{"compound": "TiAl3 (titanium trialuminide)", "space_group": "I4/mmm", "system": "using the HfAl3 cell parameters", "method": "optB86b-vdW", "density of states within about 0.2 eV of the Fermi energy [states/eV per atom]": 0.370}
{"compound": "zinc-blende Sn0.5Ge0.5", "method": "WC", "remark": "doubtful", "density of states within about 0.2 eV of the Fermi energy [states/eV per atom]": 0.069}
{"compound": "VSi", "space_group": "Amm2", "method": "r²SCAN", "density of states within about 0.2 eV of the Fermi energy [states/eV per atom]": 0.507, "average vF [10⁵ m/s]": 4.699}
{"compound": "AuO2 (gold dioxide)", "space_group": "I4_1/amd", "method": "WC", "density of states within about 0.2 eV of the Fermi energy [states/eV per atom]": 0.434}
{"compound": "NaAlTe2", "space_group": "Amm2", "method": "LDA", "density of states within about 0.2 eV of the Fermi energy [states/eV per atom]": 0.384, "average vF [10⁵ m/s]": 6.364}
{"compound": "Nb3Co3GeSi2", "space_group": "P-6", "method": "GGA-PBEsol", "density of states within about 0.2 eV of the Fermi energy [states/eV per atom]": 0.831, "spin polarization ratio near the Fermi energy [%]": -10.39, "maximum atom-resolved spin moment [Bohr magnetons]": 0.318}
{"compound": "ordered TiIn0.25Al0.75", "space_group": "Cmmm", "method": "revTPSS", "density of states within about 0.2 eV of the Fermi energy [states/eV per atom]": 0.873}
{"compound": "ordered Hf0.25Ti0.75N", "space_group": "Cmmm", "system": "+1% biaxial strain parallel to (001)", "method": "LDA (VWN)", "density of states within about 0.2 eV of the Fermi energy [states/eV per atom]": 0.432}